compound; symmetry; system; method; remark; calculated energy band gap [eV]
cubic ordered V3Sn0.5Ge0.5; No. 200; -; HSE06; -; 0.00
tetragonal AsTaO4; No. 115; -; mBJ; -; 1.32
SnC2N2Se2; P-1; at 3 GPa; HSE06; -; 2.75
hexagonal Nb4CdGaC2; No. 187; on the lattice of Nb4InGaC2; PBEsol; -; 0.00
Rb2TeCl4Br2; I4/mmm; +1.6% uniaxial strain along [110]; HSE06; -; 2.99
tetragonal Sc5P4S; No. 139; at 9 GPa; HISS; -; 0.00
tetragonal K2LaNb5O15; No. 127; -; DD-PBE0; -; 3.54
PrVOSe2; C2/m; -0.5% biaxial strain in the (001) plane; PBEsol+DMFT; 4f levels left out; 0.00
rhombohedral RhAgF6; No. 148; -; TM; -; 0.00
rhombohedral HgAlSbS; No. 160; -; SCAN; -; 0.00
tetragonal MnNi2Ga3; No. 123; -; HSE06; not the ground state; 0.00
monoclinic Ca2HgO2I2; No. 12; -; PBEsol; -; 2.16